Q: What does HSE06 give for the (11-20) surface of HgZn4S3Te2 (R3m) (8.1 Å film)?
A: The calculated E_g^dir is 2.349 eV.

Task: estimate the HSE06 result for SrAuP(100) (Immm, No. 71) (8.6 Å thick film).
Answer: calculated E_g^dir 0.822 eV